First-principles data

ZrO₂ in the polar orthorhombic (Pca2₁) phase with anion-site N (3.12%) and compensating vacancies on 1.56% of the O sites (unstrained Zr₃₂O₆₁N₂ supercell) was studied in r²SCAN+rVV10, where its density equals 5.984 g/cm³ and its effective polar phonon frequency equals 307 cm-1.
Within r²SCAN+rVV10, the reaction Si-O + HCl → Si-Cl + H-O of one molecule with one Si-O bond in Si₂N₂O in non-crystalline form (scission of a representative 1.64 Å bond, with 1 O and 3 N around the attacked silicon and 2 Si subtending 126° at the leaving oxygen) (remark: this method missed its lab check on reaction energies; a learned potential made the glass; other bonds change too) is found to have a free energy of reaction (each gas at 1 bar, 25 °C) of 1.76 eV, a free energy of reaction (each gas at 1 bar, 400 °C) of 2.35 eV and a free energy of reaction (each gas at 1 bar, 900 °C) of 3.11 eV.
vacancy-compensated Zn-doped Hf₀.₅Zr₀.₅O₂ in the antipolar Pbca structure, 9.38% Zn on cation sites, 4.69% V_O on O sites (relaxed lattice parameters and positions (zero stress), one Zr₁₅Hf₁₄Zn₃O₆₁ SQS, no configurational averaging) was studied in r²SCAN+rVV10 (remark: not checked against measurements), where its calculated band gap (counting any defect levels) equals 3.95 eV.
AlHF₂ on the Al/Co-terminated (110) surface of CoAl was studied in rev-vdW-DF2 (remark: this method missed its lab check), where its adsorption energy (negative if bound) equals -2.66 eV and its formation energy (against Al(s), HF(g) and H2(g)) equals -4.87 eV.